Compound  System  Theory  new Si–Cl bond length in the product [Å]
Si(100)-(2×1), with one Cl on each dimer atom  etch step Cl(g) → Cl (on the site's own Si), with the surface's P-Si and Si-Cl parted, and Si-Cl formed (the first reaction of Cl• near the Si-Si dimer bond of (*Si)2(*SiCl)SiCl; doped with P; P in place of a subsurface Si, two bonds from the site), 1.18 nm² cell  r2SCAN+rVV10  2.06